At the HSE06 level, Cl substituting for As in zinc-blende InAs in F-43m (1 in 16) (remark: doubtful: it includes the strain energy of another functional's geometry) shows a substitution energy of 1.5 eV.
At the optPBE-vdW level, F substituting for O (site 1 of 3) in SrCaAl4O8 in Imm2 (1 in 24) (remark: doubtful: it includes the strain energy of another functional's geometry) shows a substitution energy of 2.4 eV.
According to PBEsol, an Al atom occupying a Zn lattice site (Al_Zn) (next to 3 S and 1 Te) in ordered Cd0.5Zn0.5S0.75Te0.25 in Pm (1 in 8) has a substitution energy of 0.5 eV.
At the PBEsol+D3 level, a S atom occupying a P lattice site (S_P) (site 2 of 2) in ordered HgGeP1.5As0.5 in C2 (1 in 12) (remark: doubtful: it includes the strain energy of another functional's geometry) shows a substitution energy of 0.0 eV.
According to AM05, an In atom occupying an Al lattice site (In_Al) in FeGa4Al in I4/mcm (1 in 4) (remark: doubtful: it includes the strain energy of another functional's geometry) has a substitution energy of 0.9 eV.
According to PBEsol, W substituting for Fe (site 2 of 4) in Fe13Ge3 in Pm-3m (1 in 26) has a substitution energy of -0.3 eV.
At the optB88-vdW level, a Cd atom occupying an Au lattice site (Cd_Au) in Au4Cu4Ge in I4/mmm (1 in 12) (remark: doubtful: it includes the strain energy of another functional's geometry) shows a substitution energy of 0.0 eV.
According to MS0, a C atom occupying a B lattice site (C_B) in LaRu2In2B in P4/mmm (1 in 4) (remark: doubtful: it includes the strain energy of another functional's geometry) has a substitution energy of 1.1 eV.
According to PBEsol, an In atom occupying a Zr lattice site (In_Zr) in SrZrO3 (strontium zirconium trioxide) in Pnma (1 in 8) has a substitution energy of 7.8 eV.
At the HSE06 level, a Si atom occupying a Pb lattice site (Si_Pb) in tetragonal lead(II) titanate in P4mm (1 in 8) shows a substitution energy of 0.3 eV.
At the r2SCAN level, an Ir atom occupying a Ru lattice site (Ir_Ru) in skutterudite LaRu4As12 (1 in 8) shows a substitution energy of -0.9 eV.
At the MACE-MPA-0 (machine-learned potential) level, a Zr atom occupying a Hf lattice site (Zr_Hf) in HfTaB4 in P6/mmm (1 in 4) shows a substitution energy of 0.1 eV.
At the PBEsol level, a Sb atom occupying a Si lattice site (Sb_Si) in ZrNi2Si2 in I4/mmm (1 in 10) shows a substitution energy of 1.8 eV.
At the mBEEF level, a Mo atom occupying a Sb lattice site (Mo_Sb) in tetradymite-type Sb2SeTe2 in R-3m (1 in 14) (remark: doubtful: it includes the strain energy of another functional's geometry) shows a substitution energy of 0.2 eV.
At the HSE06+D3(BJ) level, a Br atom occupying a Se lattice site (Br_Se) (site 4 of 4) in InGa2TeSe2 in P1 (1 in 12) shows a substitution energy of 1.2 eV.
According to r²SCAN+D3(BJ), Br substituting for Cl in a sheet of SbSeCl (1 in 12) has a substitution energy of 0.2 eV.
According to HSE06, a Hf atom occupying a Nb lattice site (Hf_Nb) (4-fold site) in NaNb3O8 (sodium triniobate) in Pmmn (1 in 12) has a substitution energy of 0.8 eV.
According to r2SCAN, Rh substituting for W in WAl12 in Im-3 (1 in 4) (remark: doubtful) has a substitution energy of -1.8 eV.
At the r²SCAN+rVV10 level, a Ca atom occupying a Sc lattice site (Ca_Sc) in Sc2CrSbO8 in Cmmm (1 in 8) shows a substitution energy of 4.2 eV.
According to PBEsol, Sb substituting for Ag (site 2 of 2) in AuAg2GeSe4 in I-4 (1 in 8) has a substitution energy of 0.0 eV.
According to N12, Si substituting for P (site 2 of 2) in Ga6P5As in P31m (1 in 15) (remark: doubtful) has a substitution energy of 1.9 eV.
According to PBEsol, Si substituting for In in In2Ga2P3As in Amm2 (1 in 8) has a substitution energy of 0.8 eV.
At the LDA level, P substituting for Se (next to 3 Pb and 3 Sn) in Pb2SnS2Se in P1 (1 in 6) (remark: doubtful: it includes the strain energy of another functional's geometry) shows a substitution energy of 1.3 eV.
According to PBEsol, a Si atom occupying a Sb lattice site (Si_Sb) in In5NAs3Sb in R3m (1 in 4) has a substitution energy of 0.5 eV.